First-principles data

Task: estimate the DFT-r2SCAN result for BaYCd4 [P6/mmm].
Answer: magnetic moment 0.00 Bohr magnetons per atom

Task: estimate the isotropic Eliashberg theory in r²SCAN result for silver subfluoride (Ag2F).
Answer: r2SCAN superconducting transition temperature from isotropic Eliashberg theory including any spin-orbit correction 0.0 K

Task: estimate the DFT-r2SCAN result for KLiP2O6 [C2/c].
Answer: highest Γ-point phonon frequency without LO–TO splitting 1330 cm⁻¹, Raman shift of the strongest line from 700 to 1400 cm⁻¹ 1170 cm⁻¹, differential Raman cross-section per unit volume of the most intense peak between 700 and 1400 cm⁻¹ 28.2 10⁻⁹ per cm and steradian, area of the most intense Raman band in the 700–1400 cm⁻¹ range as a percentage of the full-spectrum area 24 % and differential Raman cross-section per unit volume summed over all non-LO lines between 700 and 1400 cm⁻¹ 49.8 10⁻⁹ per cm and steradian

Task: estimate the r²SCAN+rVV10 result for the (1 1 0) La5AgSe8 surface [I-4].
Answer: γ_surf 0.67 J m⁻²

Q: What does DFT-r2SCAN give for Zr2NiRu [Fm-3m]?
A: The crystallographic density Dx is 8.38 g/cm³, the formation energy with respect to competing phases is 107 meV per atom, the atomization energy per atom is 6.06 eV/atom and the N(EF) is 0.72 per eV per atom.

Task: estimate the DFT-r2SCAN result for MgGaAlS4 [I-4].
Answer: crystallographic density Dx 2.67 g/cm³, formation energy with respect to competing phases 8 meV per atom and atomization energy per atom 4.09 eV/atom

Task: estimate the DFT-r2SCAN result for CaGeTe2 [Pm].
Answer: electronic contribution to the dielectric constant from r2SCAN 12.64

Task: estimate the DFT-r2SCAN result for Mg2ZnS3 [Cc].
Answer: ε_inf 4.25

Task: estimate the Boltzmann equation in r²SCAN+rVV10, with S's mass set to 79 result for AgMgInS3 [Cm] (temperature: 300, grain: 20, mass of: S, mass: 79.0).
Answer: wave-like tunneling fraction of the lattice thermal conductivity at 300 K from the Boltzmann transport equation in r2SCAN with the mass of one element altered 6.17 %, four-phonon contribution to the total scattering rate of heat-carrying phonons at 300 K with one element's mass modified (BTE, r2SCAN) 32.5 %, phonon mean free path at 50% cumulative lattice thermal conductivity at 300 K (BTE, r2SCAN, one element's mass changed) 22.0 nm, BTE-calculated LTC along the a axis at 300 K using r2SCAN with one element assigned a different mass 1.38 W/m-K, κL along b at 300 K (r2SCAN, phonon BTE, modified mass for one element) 1.96 W/m-K and c-axis lattice thermal conductivity at 300 K from the Boltzmann transport equation in r2SCAN with the atomic mass of one element altered 1.22 W/m-K

Task: estimate the DFT-PBEsol result for LaCuSi [P63/mmc].
Answer: magnetic moment 0.00 Bohr magnetons per atom

Task: estimate the DFT-HSE06 result for wolframite InTaO4 [P2/c].
Answer: lattice thermal conductivity κa at 300 K (Boltzmann transport, HSE06 hybrid functional) 12.06 W/m-K, BTE-calculated LTC along the b axis at 300 K using HSE06 9.06 W/m-K, c-axis κl at T = 300 K obtained by solving the BTE at the HSE06 level 15.34 W/m-K, Λ at κ_cum/κL = 0.5 (HSE06 phonon BTE, 300 K) 46.6 nm, mean phonon thermal conductivity κph at 300 K for isotopically pure material (Boltzmann transport, HSE06) 12.17 W/m-K and relative contribution of four-phonon processes to the scattering of heat-carrying modes at 300 K, from the Boltzmann transport equation with HSE06 3.7 %

Q: What does DFT-r2SCAN give for UHf4N5 [R-3m] (remark: the magnetic order is undecided)?
A: The max. atomic moment is 1.60 μB, the net magnetization is 0.00 T, the unsigned degree of spin polarisation at EF is 0.00 % and the energy of the lowest non-ferromagnetic order relative to the ferromagnetic state is -4 meV per magnetic atom.

Q: What does DFT-r2SCAN give for Mg3ZnSe4 [P-43m]?
A: The lattice contribution to the thermal conductivity along a at 300 K (Boltzmann transport, r2SCAN functional) is 16.26 W/m-K, the κph(300 K) parallel to b from the Peierls–Boltzmann equation at the r²SCAN level is 16.26 W/m-K, the κL along c at 300 K (r2SCAN-BTE) is 16.26 W/m-K, the phonon mean free path at 50% cumulative lattice thermal conductivity at 300 K (BTE, r2SCAN) is 132.9 nm, the average lattice thermal conductivity κL at 300 K without isotope scattering (Boltzmann transport equation, r2SCAN) is 17.43 W/m-K and the 4-phonon to total scattering rate ratio τ_4ph⁻¹/τ_tot⁻¹ for heat-carrying modes at 300 K (r2SCAN) is 14.7 %.

Q: What does r²SCAN+rVV10 give for Li2CdGeS4 [Pmn21]?
A: The incompressibility is 45 GPa.

Task: estimate the DFT-r2SCAN result for YCoGe2 [Cmcm].
Answer: computed energy band gap 0.00 eV

Q: What does Meep, on r²SCAN give for FeB-type ZrSi?
A: The wire-grid polarizer extinction ratio at 365 nm is 32.7 dB and the 365 nm transmittance as a wire-grid polarizer is 65 %.

Task: estimate the r²SCAN+rVV10 result for Cu2MgSiSe3S [Cm].
Answer: crystallographic density Dx 4.48 g/cm³, formation energy with respect to competing phases 26 meV per atom and atomization energy per atom 3.94 eV/atom

Q: What does r²SCANh give for zinc blende ZnTe?
A: The computed energy band gap is 2.34 eV.
As measured, it has a band gap of 2.25 eV (sphalerite, at Γ).

Q: What does DFT-r2SCAN give for LiCuIn2Se4 [I-4]?
A: The shear modulus G is 19 GPa and the Young's modulus (Y) is 50 GPa.

Task: estimate the DFT-r2SCAN result for Fe2Co4GaSi [R-3m].
Answer: ΔHf -0.35 eV/atom

Q: What does HSEsol give for AlSb [F-43m]?
A: The ε_inf is 9.98, the lowest Γ-point optical vibrational wavenumber is 323 cm⁻¹ and the ω_max(Γ) with LO–TO splitting is 344 cm⁻¹.
As measured, it has an electronic permittivity of 9.88 (cubic).

Q: What does DFT-r2SCAN give for the (10-12) AgScSe2 surface [P-3m1]?
A: The γ_surf is 0.35 J m⁻².

Q: What does r²SCAN+rVV10 give for GdAuTe2 [P-421m]?
A: The volume per atom is 28.7 Å³ per atom.

Task: estimate the HSE06+D3 result for Ba(OH)I [P63mc].
Answer: computed minimum direct band gap 5.10 eV, crystallographic density Dx 4.64 g/cm³ and formation energy with respect to competing phases 43 meV per atom

Q: What does Boltzmann equation in PET-OMat, on a structure that the potential relaxed and DFT didn't give for MgMn2Rh2O8 [Imm2] (temperature: 300, grain: 20) (remark: without scattering by spins)?
A: The MLIP-BTE κl ∥ b at 300 K is 10.98 W/m-K, the κph ∥ c (300 K, BTE, ML potential) is 12.97 W/m-K and the mean LTC in 20 nm grains at 300 K from Boltzmann transport calculations using a machine-learned force field is 4.22 W/m-K.

Q: What does DFT-PBEsol give for Ti2CN [Imma]?
A: The ΔHf is -1.45 eV/atom.

Task: estimate the DFT-r2SCAN result for the (110) surface of Rb2CdSnS4 [I-42m] (remark: may be polar).
Answer: γ_surf 0.97 J m⁻²

Task: estimate the Boltzmann equation in r²SCAN+U result for Ni2FeSbO6 [R3] (temperature: 300) (remark: without scattering by spins).
Answer: κl,avg at T = 300 K from r²SCAN+U 12.67 W/m-K, r2SCAN+U BTE phonon thermal conductivity κph in the direction of poorest heat conduction at 300 K 12.33 W/m-K and lattice thermal conductivity anisotropy κ_max/κ_min at 300 K (r2SCAN+U, BTE) 1.08

Q: What does DFT-r2SCAN give for the (0 0 1) Ag4Se5S surface [Pmmn]?
A: The vacuum work function is 5.20 eV.

Q: What does r²SCAN+rVV10 give for Ca2In2SeS4 [P-3m1]?
A: The lattice contribution to the thermal conductivity along a at 300 K (Boltzmann transport, r2SCAN functional) is 9.90 W/m-K, the κph(300 K) parallel to b from the Peierls–Boltzmann equation at the r²SCAN level is 9.90 W/m-K, the κL along c at 300 K (r2SCAN-BTE) is 2.05 W/m-K, the phonon mean free path at 50% cumulative lattice thermal conductivity at 300 K (BTE, r2SCAN) is 40.1 nm, the average lattice thermal conductivity κL at 300 K without isotope scattering (Boltzmann transport equation, r2SCAN) is 7.36 W/m-K and the 4-phonon to total scattering rate ratio for heat-carrying modes (phonon BTE, r2SCAN, 300 K) is 10.6 %.

Task: estimate the DFT-r2SCAN result for Co3Sn2S2 [R-3m].
Answer: ΔHf -0.29 eV/atom

Q: What does DD-RSH-CAM with spin-orbit coupling give for Na5AsSe4Br2 [Amm2]?
A: The offset of the lowest direct gap above the band gap calculated with DD-RSH-CAM is 0.04 eV.